Simulation summary

DFT-PBEsol gives monoclinic Co$_3$PtSi$_8$ (C2/m) an electronic DOS in a window of about ±0.4 eV centered on the Fermi energy of 0.284 states/eV per atom.
DFT-PBEsol gives cubic Fe$_3$S$_4$ (Fd$\bar{3}$m) an electronic DOS in a window of about ±0.4 eV centered on the Fermi energy of 0.958 states/eV per atom, a spin polarization P close to the Fermi level of -32.61 % and a maximum site-projected spin moment of 1.494 μ_B.
DFT (LDA) gives monoclinic Se$_5$Sn$_4$Te$_3$ (Pm) (on the lattice of W4Se5Te3) an electronic DOS in a window of about ±0.4 eV centered on the Fermi energy of 0.404 states/eV per atom.
TPSS gives hexagonal Se$_3$W (P6/mmm) an electronic DOS in a window of about ±0.4 eV centered on the Fermi energy of 0.713 states/eV per atom.
DFT-r2SCAN gives hexagonal Mo$_3$N$_4$W (P6$_3$mc) (-2% biaxial strain in the (0001) plane) an electronic DOS in a window of about ±0.4 eV centered on the Fermi energy of 0.384 states/eV per atom and a mean in-plane stress σ$_∥$ (positive = tensile) of -13.49 GPa.
DFT-PBEsol predicts that orthorhombic FeLa$_4$Mn$_3$Si$_4$ (Pmm2) has an electronic DOS in a window of about ±0.4 eV centered on the Fermi energy of 0.870 states/eV per atom, a spin polarization P close to the Fermi level of -36.32 % and a maximum site-projected spin moment of 1.891 μ_B.
DFT-PBE predicts that monoclinic CoMo$_2$NiSi$_8$ (P2/m) (at 8 GPa) has an electronic DOS in a window of about ±0.4 eV centered on the Fermi energy of 0.316 states/eV per atom.
DFT-r2SCAN predicts that monoclinic HfNbO4 (P21/c, No. 14) (remark: doubtful) has an electronic DOS in a window of about ±0.4 eV centered on the Fermi energy of 0.522 states/eV per atom.
DFT-PBE predicts that orthorhombic Fe$_3$Mo$_3$Si$_6$Zr (Cmm2) (at 10 GPa) (remark: not the ground state) has an electronic DOS in a window of about ±0.4 eV centered on the Fermi energy of 0.656 states/eV per atom, a spin polarization P close to the Fermi level of -9.24 % and a maximum site-projected spin moment of 1.838 μ_B.
DFT-r2SCAN predicts that orthorhombic Ba$_2$Fe$_4$S$_3$Se$_3$ (Amm2) (remark: doubtful) has an electronic DOS in a window of about ±0.4 eV centered on the Fermi energy of 0.536 states/eV per atom.
AM05 gives hexagonal BaNi$_{10}$Zr (P6/mmm) (+2% biaxial strain in the (0001) plane) an electronic DOS in a window of about ±0.4 eV centered on the Fermi energy of 1.252 states/eV per atom, a spin polarization P close to the Fermi level of -34.51 % and a maximum site-projected spin moment of 0.387 μ_B.
TPSS predicts that orthorhombic N$_3$NbZr$_2$ (Fmmm) has an electronic DOS in a window of about ±0.4 eV centered on the Fermi energy of 0.403 states/eV per atom.
DFT (LDA) gives triclinic Hf$_3$N$_6$Ti$_2$Zr (P$\bar{1}$) (+1.6% biaxial strain in the (001) plane, other dimensions held) an electronic DOS in a window of about ±0.4 eV centered on the Fermi energy of 0.381 states/eV per atom.
DFT-PBE gives cubic GaMn (Pm$\bar{3}$m) (on the lattice of MnNi) (remark: doubtful) an electronic DOS in a window of about ±0.4 eV centered on the Fermi energy of 1.631 states/eV per atom.
DFT-PBEsol predicts that BaLa2Cu2O6 (I4/mmm) (on the lattice of SrLa2Cu2O6) has an electronic DOS in a window of about ±0.4 eV centered on the Fermi energy of 0.181 states/eV per atom.
r2SCAN+rVV10 predicts that monoclinic Mo$_2$SeTe$_7$W$_2$ (Pm) (+6.75% shear strain between [010] and [001]) has an electronic DOS in a window of about ±0.4 eV centered on the Fermi energy of 0.252 states/eV per atom, a strain energy E$_s$ of 6.695 meV/atom and a shear stress of 1.022 GPa.